Computed values

| Compound | Symmetry | Case | Method | Remark | Result |
|---|---|---|---|---|---|
| intermetallic AgSn$_{2}$ | R-3m, no. 166 | - | LDA+SOC | doubtful | mean Fermi velocity 9.836 10⁵ m/s |
| intermetallic Ag$_{3}$Al | Pmm2, no. 25 | same cell size and shape as Ag$_{3}$In | PBEsol | doubtful: the cells may differ in a second way, such as a distortion that only some of them made, so their differences needn't come from the stated change | mean Fermi velocity 9.319 10⁵ m/s; Drude plasma energy (mean over directions) 7.569 eV; resistivity times mean free path, ρλ (mean over directions) 10.15 10⁻¹⁶ Ω m² |
| TaSb$_{2}$ (tantalum antimonide) | I4/mmm, no. 139 | same cell size and shape as HfSb$_{2}$ | LAK | doubtful | mean Fermi velocity 7.386 10⁵ m/s |
| YGe$_{3}$ (yttrium germanide) | Pm-3m, no. 221 | - | LDA | doubtful | mean Fermi velocity 7.443 10⁵ m/s |
| intermetallic Cu$_{2}$NiPt | P4/mmm, no. 123 | - | r²SCAN-L | - | mean Fermi velocity 2.477 10⁵ m/s |
| intermetallic IrPt$_{2}$Pd | P4/mmm, no. 123 | same cell size and shape as CoPt$_{2}$Pd | r²SCAN-L | - | mean Fermi velocity 2.937 10⁵ m/s |
| intermetallic Sc$_{2}$ZrIn | Pmmm, no. 47 | - | r2SCAN | - | mean Fermi velocity 2.426 10⁵ m/s; Drude plasma energy (mean over directions) 2.974 eV; resistivity times mean free path, ρλ (mean over directions) 17.83 10⁻¹⁶ Ω m² |
| intermetallic CuLi | Pm-3m, no. 221 | - | HSE06 | doubtful | mean Fermi velocity 10.93 10⁵ m/s |
| intermetallic HfAuMg$_{2}$ | F-43m, no. 216 | - | LDA | doubtful | mean Fermi velocity 4.871 10⁵ m/s |
| intermetallic BeCu$_{2}$ | I4/mmm, no. 139 | - | HSE06 | doubtful | mean Fermi velocity 12.28 10⁵ m/s |
| intermetallic InZn$_{2}$ | C2/m, no. 12 | - | PBEsol | doubtful | mean Fermi velocity 14.81 10⁵ m/s |
| intermetallic BaMg | Fd-3m, no. 227 | - | r²SCAN-L | doubtful | mean Fermi velocity 3.531 10⁵ m/s |
| intermetallic BaYAu$_{2}$ | P4/mmm, no. 123 | - | PBEsol | - | mean Fermi velocity 4.736 10⁵ m/s; shear modulus (Hill average) 23.69 GPa; Young's modulus (Hill average) 62.66 GPa; elastic constant C11 88.33 GPa; elastic constant C12 44.13 GPa; elastic constant C13 41.08 GPa |
| intermetallic Y$_{2}$NiGa | P4/mmm, no. 123 | - | LDA | doubtful | mean Fermi velocity 3.849 10⁵ m/s |
| Sc2RuIr | P4/mmm | on the lattice of Sc2RuNi | r2SCAN | - | mean Fermi velocity 7.428 10⁵ m/s |
| intermetallic MoRu | P2$_{1}$/m, no. 11 | - | HSE06 | doubtful | mean Fermi velocity 5.263 10⁵ m/s |
| NiAs-type SeTi | - | biaxially strained by -2% in the (11-20) plane | rVV10 | doubtful | mean Fermi velocity 2.218 10⁵ m/s |
| L12 Pt3Ag | Pm-3m | -1.6% uniaxial strain along [001] | v2-sregTM | - | mean Fermi velocity 4.261 10⁵ m/s |
| HfAu | P4/nmm | on the lattice of TaAu | MS2 | doubtful | mean Fermi velocity 4.025 10⁵ m/s |
| intermetallic LiAgCu | Imm2, no. 44 | same cell size and shape as AuAgCu | LDA | doubtful | mean Fermi velocity 8.941 10⁵ m/s |
| intermetallic WPt | Pmma, no. 51 | - | LDA | - | mean Fermi velocity 4.088 10⁵ m/s; shear modulus (Hill average) 169.0 GPa; Young's modulus (Hill average) 435.2 GPa; Poisson's ratio (Hill average) 0.287; longitudinal speed of sound in a polycrystal 5.154 km/s; transverse speed of sound in a polycrystal 2.815 km/s |
| intermetallic Ca$_{3}$Mg | P-6m2, no. 187 | - | PBEsol | doubtful | mean Fermi velocity 2.755 10⁵ m/s |
| intermetallic MoAu$_{2}$Cu | P4mm, no. 99 | - | LDA | doubtful | mean Fermi velocity 4.079 10⁵ m/s |
| B2 MnPd | Pm-3m | +1% biaxial strain in the (110) plane | LDA | not the ground state; doubtful | mean Fermi velocity 4.335 10⁵ m/s |